First-principles data

r2SCAN on HSE06 geometries run on o-hafnium(IV) oxide (Pca2_1, #29), F_{O}–F_{O} complex, charge -1, spin 1/2, on the O site with 3 Hf at a mean 2.10 Å and the O site with 4 Hf at a mean 2.18 Å, about C1 symmetry, nucleus: F with 3 Hf at 2.12 to 2.30 Å, 1 F at 2.24 Å and 2 O at 2.32 to 2.43 Å, part of the defect, 3.28 Å from the atom with the most spin (remark: this charge is never the stable one; the electron may be partly the host's own; in a test radical the isotropic part was over 25% off the all-electron value) finished: Fermi contact hyperfine constant for ¹⁹F = 68.4 MHz, axial component b of the fluorine-19 hyperfine interaction (A∥ = a_iso + 2b) = 10.9 MHz
HSE06 hybrid DFT run on alpha-aluminum(III) oxide (R-3c, #167), F_{O}–Zr_{Al} complex, charge -1, spin 1/2, about C1 symmetry, nucleus: F with 1 Al at 1.73 Å and 1 Zr at 2.11 Å, part of the defect, 2.11 Å from the atom with the most spin (remark: in a test radical the isotropic part was over 25% off the all-electron value) finished: Fermi contact hyperfine constant for ¹⁹F = 51.8 MHz, axial component b of the fluorine-19 hyperfine interaction (A∥ = a_iso + 2b) = 59.2 MHz
DD-PBE0 on HSE06 geometries run on 4H-carborundum, Al_{Si}–F_{C} complex, 4H polytype, charge +1, spin 1/2, on the hexagonal site of Si and the quasi-cubic site of C, about Cs symmetry, nucleus: F with 1 Si at 1.77 Å and 1 Al at 1.95 Å, part of the defect, 2.48 Å from the atom with the most spin (remark: this charge is never the stable one) finished: Fermi contact hyperfine constant for ¹⁹F = 1659 MHz, axial component b of the fluorine-19 hyperfine interaction (A∥ = a_iso + 2b) = 64.3 MHz, spin density integrated over the atom's Voronoi cell = 0.120 electrons
r2SCAN on HSE06 geometries run on HfZrO4 (Pc), Al on Hf's site next to F on O's site, polar orthorhombic phase, Hf and Zr in alternate (001) planes, charge -1, spin 1/2, on the O site with 2 Hf and 1 Zr at a mean 2.11 Å, about C1 symmetry, nucleus: F with 1 Al at 1.93 Å, 1 Hf at 2.40 Å and 1 Zr at 2.56 Å, part of the defect, 2.56 Å from the atom with the most spin (remark: in a test radical the isotropic part was over 25% off the all-electron value) finished: Fermi contact hyperfine constant for ¹⁹F = 49.1 MHz, axial component b of the fluorine-19 hyperfine interaction (A∥ = a_iso + 2b) = 5.08 MHz